According to rev-vdW-DF2, SnPt₃Se₈ (#12) (remark: doubtful: it includes the strain energy of another functional's geometry) has a formation energy from the elements of -0.34 eV per atom.
As measured, SiC (P63mc) has a density of 3.2 g/cm³ (2H wurtzite, single crystal, X-ray density, X-ray diffraction) and a = 3.076, c = 5.058 Å (2H). According to rev-vdW-DF2, 2H-SiC (starting from the wurtzite structure) has a crystallographic density Dx of 3.185 g/cm³, an average nearest-neighbor distance of 1.890 Å, a lattice parameter along the a axis of 3.086 Å, a cell length c of 5.069 Å and a closest interatomic contact involving silicon of 1.890 Å.
At the DFT-LDA level, ScTaB₄ (#47) shows a density of states N(E) averaged over approximately EF ± 0.2 eV of 0.115 states/eV per atom.
According to DFT-LDA, TiMoSi₄ (#38) (under biaxial strain of +2% in the (001) plane) has a calculated energy band gap of 0.00 eV.